DFT results

wurtzite aluminum nitride in P6_3mc, defect pair of Al-site Mg and Al-site Be (Mg_Al–Be_Al), charge -1, spin 1/2, about Cs symmetry, nucleus: Be with 4 N at 1.79 to 1.85 Å, part of the defect, 1.83 Å from the atom with the most spin by r²SCAN on HSE06 geometries → ⁹Be Fermi contact parameter 4.81 MHz, dipolar hyperfine coupling constant T of ⁹Be (A∥ = a_iso + 2T) -0.74 MHz, C_Q(⁹Be) 0.43 MHz, net unpaired spin inside the atomic Voronoi polyhedron -0.005 electrons
diamond (carbon), Be–vacancy pair (V_C–Be_C), charge +1, spin 1/2, about Cs symmetry, nucleus: Be with 6 C at 1.95 to 2.07 Å, part of the defect, 2.03 Å from the atom with the most spin by PBEsol on HSE06 geometries (remark: may not be the lowest state of this charge) → ⁹Be Fermi contact parameter 1.09 MHz, dipolar hyperfine coupling constant T of ⁹Be (A∥ = a_iso + 2T) -2.62 MHz, C_Q(⁹Be) 1.02 MHz, net unpaired spin inside the atomic Voronoi polyhedron 0.123 electrons